Mn3ZnMgLiO8 in R3m, no. 160 by GGA-PBEsol (remark: doubtful: the cell and its end members may not have kept one structure) => ΔH_mix relative to LiMg2Mn3O8 (R3m) and LiZn2Mn3O8 (R3m) -20.66 meV per atom